DFT results

r2SCAN run on TbAg8Al4 in I4/mmm, (001) surface finished: E_surf = 0.85 J m⁻²
r2SCAN run on KAlSe₂ in I4/mcm, (100)-oriented surface finished: E_surf = 0.25 J m⁻²
r2SCAN run on La2Al2Sn in P4/mbm, (100) surface finished: E_surf = 0.91 J m⁻²
r2SCAN run on KPaO₃ in Pm-3m, (210)-oriented surface finished: E_surf = 1.15 J m⁻²
r2SCAN run on Sc₂Zr₃N₄ in C2/m, (30-1)-oriented surface finished: E_surf = 1.58 J m⁻²
r2SCAN+rVV10 run on Ag₂GaTe₃ in Cc, (001)-oriented surface finished: E_surf = 0.36 J m⁻²
r2SCAN run on Y₂MgSe₄ in Fd-3m, (311)-oriented surface finished: E_surf = 0.68 J m⁻²
r2SCAN run on TbMgGa3 in I-4m2, (103) surface finished: E_surf = 0.81 J m⁻²
r2SCAN run on CaTi₂SnO₆ in Amm2, (011)-oriented surface (remark: may be polar) finished: E_surf = 1.08 J m⁻²
r2SCAN run on YCuGe in P6₃/mmc, (10-12)-oriented surface finished: E_surf = 1.31 J m⁻²
r2SCAN run on K2SO3 in P-3m1, (0001) surface finished: E_surf = 0.31 J m⁻²
PBEsol run on YZrRu₂ in P4/mmm, (001)-oriented surface finished: E_surf = 2.10 J m⁻²
r2SCAN run on Ni3(O2)4 in R-3, (01-12) surface finished: E_surf = 0.72 J m⁻²
r2SCAN run on monoclinic ZnSiO₃ pyroxene, (130)-oriented surface finished: E_surf = 1.00 J m⁻²
r2SCAN run on Zn₄Te₃S in P-43m, (100)-oriented surface finished: E_surf = 0.45 J m⁻²
r2SCAN run on MoCr₇ in R-3m, (11-23)-oriented surface finished: E_surf = 2.77 J m⁻²